Compound  Symmetry  Functional  Result
Mg3Sc2Zr  P4/mmm  r²SCAN  magnetisation 0.022 T; spin polarisation at Fermi level 15 %
Rb3S6TiU2  C2/m  r2SCAN+rVV10  magnetisation 0.26 T; spin polarisation at Fermi level 100 %
ScRu4Ga3  Pmmm  r²SCAN  magnetisation 0.11 T; spin polarisation at Fermi level -31 %
Cu2NiSc8  C2/m  r²SCAN  magnetisation 0.094 T; spin polarisation at Fermi level 47 %
K4Pu3S8Sc  R-3m  r2SCAN+rVV10  magnetisation 0.42 T
CrS4Ti  P2/m  r2SCAN+rVV10  magnetisation 0.23 T; spin polarisation at Fermi level 65 %
VO(SO4)·6H2O  P-1  r2SCAN+U+rVV10  magnetisation 0.054 T
Co6P5Zr3  Pmmn  r²SCAN  magnetisation 0.042 T; spin polarisation at Fermi level 12 %
CsF6NaPu  P-31c  r2SCAN+U  magnetisation 0.23 T
Ba6IrSb2  P21/c  r2SCAN+rVV10  magnetisation 0.029 T; spin polarisation at Fermi level 88 %
CeMgZn2  Fm-3m  r²SCAN  magnetisation 0.13 T; spin polarisation at Fermi level 40 %
CaCl6NaPu  P-31c  r2SCAN+U  magnetisation 0.22 T
Co4CuNi15  P4/mmm  r²SCAN  magnetisation 1.00 T; spin polarisation at Fermi level -70 %
In3O2Y9  P-3m1  r²SCAN  magnetisation 0.11 T; spin polarisation at Fermi level 15 %
CaEuGe2Zn2  P-3m1  r²SCAN  magnetisation 0.62 T; spin polarisation at Fermi level 88 %
FeRbS3Zr  Cmcm  r²SCAN  magnetisation 0.25 T; spin polarisation at Fermi level -100 %
Ni12SnGe3  P4/mmm  r²SCAN  magnetisation 0.036 T; spin polarisation at Fermi level -45 %
Fe2Am2O3Se2  I4/mmm  r²SCAN  magnetisation 0.31 T; spin polarisation at Fermi level 100 %
Ir2Pt3Ti4  C2/m  r²SCAN  magnetisation 0.12 T; spin polarisation at Fermi level 27 %
pyrochlore Cu2F6Hg2S  -  r²SCAN  magnetisation 0.15 T; spin polarisation at Fermi level -100 %
Ca2PSr  R-3m  r2SCAN+rVV10  magnetisation 0.063 T; spin polarisation at Fermi level -4 %
Br5Cs2IV  I4mm  r2SCAN+U+rVV10  magnetisation 0.038 T
Fe9HfMg2  R-3m  r²SCAN  magnetisation 1.48 T; spin polarisation at Fermi level -48 %
CePdP  P63/mmc  r²SCAN  magnetisation 0.19 T; spin polarisation at Fermi level 61 %
Ga5Mn2V  I4/mmm  r²SCAN  magnetisation 0.45 T; spin polarisation at Fermi level -29 %
GaNi8Pt3  Cm  r²SCAN  magnetisation 0.51 T; spin polarisation at Fermi level -61 %
S3Zr8  C2/m  r²SCAN  magnetisation 0.015 T; spin polarisation at Fermi level -2 %
Pt2MnIn  I4/mmm  r²SCAN  magnetisation 0.80 T; spin polarisation at Fermi level -23 %
Cl8NpPbTl2  P2/m  r2SCAN+rVV10  magnetisation 0.093 T
NpRb2S4Sr  P2/m  r2SCAN+rVV10  magnetisation 0.15 T
F8K2NaPu  I4/mmm  r2SCAN+U  magnetisation 0.19 T
Na2LiNpCl8  P2/m  r2SCAN+rVV10  magnetisation 0.075 T